We ran r²SCAN+rVV10 on a dangling bond on a Ga atom back-bonded to two Sb and one O, near the interface between Al₂O₃ and GaSb(001) terminated by Ga (0.2 Å into the GaSb from interface 1, the upper cation-terminated (001) face of GaSb against Al2O3, total charge 0, reaction: Ga• + HF → Ga-F + H) (remark: one path at one site in one model; the released atom ends up bonded, not free; an end point may not be fully relaxed; a higher saddle may be missing; more than one step, with one saddle converged; the path dips below its end; the products have a lower arrangement; not checked against measurements) and found that its reverse reaction barrier is 0.95 eV.
When the reaction N-H* + SiH2(NEt2)2 → N-SiH2(NEt2)* + HNEt2 (first ligand exchange) on TiN(111) surface with every next-layer N site occupied by NH (0.93 nm² supercell) is calculated with r²SCAN+rVV10 (remark: this method missed its lab check on barriers; a higher saddle may lie on the way; crowded by its periodic images; the by-product is still bonded), the energy barrier of the reverse surface reaction, from adsorbed products is 0.14 eV.
We ran HISS on regular Hf-O bond near the a-HfO₂/a-SiO₂ interface (2.1 Å into the amorphous HfO2 from interface 1, total charge 0, reaction: among the atoms of Hf-O + NH3, a step that breaks Hf-O, Hf-O, Hf-O, Hf-O, Hf-O, Hf-O, Hf-O and N-H and forms Hf-O, Hf-N, Hf-O and O-H) (remark: one path at one site in one model; a more direct path may be much lower; an end point may not be fully relaxed; the climb out of an intermediate well exceeds this barrier; more than one step, with one saddle converged; not checked against measurements) and found that its reverse reaction barrier is 0.06 eV.
We ran HSE06+D3(BJ) on an O vacancy near the interface of amorphous SiO₂ on single-layer MoS₂ (4.5 Å into the amorphous SiO2 from interface 1, total charge +1, reaction: Si-H-Si → Si-Si + H on a nearby anion) (remark: one path at one site in one model; the products have a lower arrangement; not checked against measurements) and found that its reverse reaction barrier is 1.63 eV and its ΔE = E_final − E_initial is 0.42 eV.